{"compound": "C at the Σ17 (530)[001] symmetric tilt grain boundary in bcc W", "system": "interstitial, 1.14 solute atoms per nm²", "method": "PBEsol with spin–orbit coupling + Landauer transport", "remark": "the same calculation in r2SCAN missed its lab check on pure metals' clean boundaries; may not be converged", "change in specific resistance relative to the clean grain boundary [fΩ m²]": -0.15, "resistance-area product [fΩ m²]": 1.47, "mean electron reflectance [%]": 53.5, "Landauer conductance per unit area [×10¹⁵ S/m²]": 0.3635}
{"compound": "interstitial C at the asymmetric 35.4° grain boundary (1 -4 1)/(-11 -4 5) (Σ27) in fcc Ir", "system": "site ranked 18 of 148 from the most stable by a learned potential, 1.06 solute atoms per nm²", "method": "PBEsol with spin–orbit coupling + Landauer transport", "remark": "the same calculation in r2SCAN missed its lab check on pure metals' clean boundaries", "change in specific resistance relative to the clean grain boundary [fΩ m²]": 0.008, "resistance-area product [fΩ m²]": 0.657, "average reflection probability R for electrons incident from the (1 -4 1) grain [%]": 56.1, "average reflection probability R for electrons incident from the (-11 -4 5) grain [%]": 55.8, "Landauer conductance per unit area [×10¹⁵ S/m²]": 0.8515}